{"formula": "[Ta(C4H4O6)(OH)3(H2O)](aq)", "case": "distorted octahedral, singlet, ligand bound by 1 alcohol O and 1 carboxyl O, protonated at alcohol O and carboxyl O; ligand, in any protonation state: L-tartrate", "xc": "B3LYP-D4/C-PCM with no outer waters", "bond length from Ta to the ligand's alcohol O [Å]": 1.961, "bond distance between the tantalum centre and the carboxyl O donor atom [Å]": 2.131, "minimum tantalum–oxygen bond length to an OH ligand [Å]": 1.916, "d_max(Ta–OH) [Å]": 1.926, "tantalum–water bond length [Å]": 2.278}